Formula	Space group	Functional	Result
Ca2Cu4GaSi3	P-4m2, #115	r2SCAN	spectral width of the hyperbolic regime 0.00 eV; interband ε2 averaged over 800–2500 nm 23
Y2Ni7	P63/mmc	r2SCAN	mean net atomic charge of Y from Bader analysis 1.62 e; mean net atomic charge of Ni from Bader analysis -0.46 e
Cr2Pt8P	P4/mmm, #123	r2SCAN	ratio of absorption cross-section to particle volume for a small sphere suspended in water at wavelengths of 400 to 700 nm 11 μm²/μm³; ratio of absorption cross-section to particle volume for a small sphere suspended in water at wavelengths of 700 to 1350 nm 4.0 μm²/μm³
Sr2O(SO4)	C2/m, #12	r2SCAN	electron band mass 0.54 m_e
In6IrCl10	P-1, #2	r2SCAN+rVV10	density of states at the Fermi level with spin-orbit coupling 0.15 per eV per atom
ScAlB4	Pbam	r2SCAN	enthalpy of formation -0.54 eV/atom
LaMg5Cu2	Immm, #71	r2SCAN	elastic constant C11 61.6 GPa; elastic constant C12 40.9 GPa; elastic constant C13 46.4 GPa; elastic constant C22 87.1 GPa; elastic constant C23 28.9 GPa; elastic constant C33 78.9 GPa
BaSrCu2P2	P-3m1, #164	r2SCAN	bulk-to-shear modulus ratio 1.50; longitudinal speed of sound 4.96 km s⁻¹; shear-wave speed cs 2.95 km s⁻¹; average speed of sound 3.26 km s⁻¹; θ_Debye 347 K; minimum lattice thermal conductivity κ_min 0.77 W/m-K
Na2Te2O5	C2/c	r2SCAN	elastic constant C44 22.8 GPa; elastic constant C55 24.5 GPa; elastic constant C66 15.7 GPa; elastic constant C15 15.1 GPa; elastic constant C25 -0.5 GPa; elastic constant C35 5.0 GPa
MnV(PO4)2	P21/m, #11	r2SCAN+U	elastic constant C44 39.8 GPa; elastic constant C55 43.2 GPa; elastic constant C66 33.1 GPa; elastic constant C15 7.6 GPa; elastic constant C25 -6.2 GPa; elastic constant C35 27.2 GPa
Ca3IrAl3Si2	P-62m, #189	r2SCAN	mean net atomic charge of Ca from Bader analysis 1.33 e; mean net atomic charge of Ir from Bader analysis -3.71 e; mean net atomic charge of Al from Bader analysis 1.34 e; mean net atomic charge of Si from Bader analysis -2.14 e
CsK3Ag2P2	Pm, #6	HSE06	calculated energy band gap 1.74 eV